First-principles data

reduced-density amorphous InGaZnO₄ (ρ = 5.24 g cm⁻³), In atom (with a share of the trapped electrons; neighbours O at 2.13, 2.17 and 2.20 Å; nearest metal Zn at 2.58 Å; 2.58 Å from the defect) at interstitial H (charge -1; as a hydroxyl; nearest metals Ga at 2.4 Å, Zn at 2.5 Å, Zn at 2.5 Å, In at 2.6 Å and In at 3.1 Å) by LAK ΔSCF on r2SCAN geometries (remark: not checked against measurements; a learned potential made the glass; metals trap two of the electrons, and in HSE06 such forms are almost never as stable as charge +1; includes a lasting rearrangement of the glass; without the cell's charged background, about 0.2 eV higher per unit of positive charge) → In 3d BE shift vs. mean In BE of the defect-free film -0.27 eV
Si (silicon), interstitial Os atom, charge +1, spin 1/2, about D2d symmetry, nucleus: Si with 4 Si at 2.36 to 2.40 Å and 1 Os at 2.71 Å, 2.71 Å from the atom with the most spin, mean of 4 alike by DD-PBE0 on HSE06 geometries (remark: sensitive to the k-mesh; the isotropic part lacks core polarization) → ²⁹Si isotropic hf coupling (A_xx + A_yy + A_zz)/3 3.82 MHz, ²⁹Si anisotropic hyperfine parameter b (with A∥ = a + 2b) 0.41 MHz
bare amorphous HfO2, MoO2Cl2 adsorbed on a full inhibitor layer of (dimethylamino)trimethylsilane (bound by SiMe3(NMe2) → SiC3H9* + C2H6N*; 0.8 per nm²), 1.19 nm² cell, gas at 10 Pa by transition-state theory on HSE06-D3(BJ)//r2SCAN+rVV10 (remark: not checked against measurements; one patch of a glass that a learned potential made; with estimated vibrations) → log10 of the equilibrium fractional coverage by the intact molecule at 400 °C, ignoring reactions -0.7
bare Ru(0001) slab, reaction RuCpEt(CO)2 → Ru(C5H5)Et(CO)* + CO* (RuCpEt(CO)2 = dicarbonyl(cyclopentadienyl)(ethyl)ruthenium), surface cell area 1.01 nm², p = 10 Pa by transition-state theory on r2SCAN+rVV10 (remark: this method missed its lab check on sticking probabilities) → log10 of the prefactor of the reaction from the adsorbed state in s⁻¹ at 250 °C 13.0, common logarithm of the forward reaction rate coefficient (per second, from the adsorbed state) at 250 °C 12.5